Computed values

With r2SCAN+rVV10, we obtain for restructured clean m-HfO2(001) after adsorption of 5.7 HBr molecules per nm² (1.05 nm² supercell) (remark: a rebuilt layer, which a real surface needn't reach; from a provisional projection) a mean Br-Hf ICOHP (added Br bonded to 2 Hf) of -2.53 eV and a mean Br-Hf bond order ICOBI (added Br bonded to 2 Hf) of 0.44.